Calculated properties

According to HSE, a Li substitutional on Al (Li_Al) in rhombohedral lanthanum aluminum oxide has a dNN(Li–O) at q = +2 of 1.80 Å, a Li off-site displacement, q = +2 of 0.29 Å, a dNN(Li–O) at q = 0 of 1.84 Å, a Li off-site displacement, q = 0 of 0.24 Å, a dNN(Li–O) at q = -2 of 2.01 Å and a Li off-site displacement, q = -2 of 0.00 Å.

At the HSE level, a Li substitutional on Ti (Li_Ti) in ordered PbZr0.5Ti0.5O3 (space group R3m) (remark: this charge state isn't settled) shows a dNN(Li–O) at q = +2 of 1.93 Å, a Li off-site displacement, q = +2 of 0.37 Å, a dNN(Li–O) at q = -3 of 2.01 Å and a Li off-site displacement, q = -3 of 0.05 Å.

According to HSE, Li on Y's site in YAG (Y3Al5O12) (space group Ia-3d) has a dNN(Li–O) at q = +4 of 1.96 Å, a Li off-site displacement, q = +4 of 0.73 Å, a dNN(Li–O) at q = +1 of 1.93 Å, a Li off-site displacement, q = +1 of 0.77 Å, a dNN(Li–O) at q = 0 of 2.00 Å and a Li off-site displacement, q = 0 of 0.71 Å.

At the HSE level, a Li substitutional on Zr (Li_Zr) in ordered Hf0.5Zr0.5O2 (space group P2_1) (an ordered alloy) shows a dNN(Li–O) at q = -3 of 2.01 Å and a Li off-site displacement, q = -3 of 0.31 Å.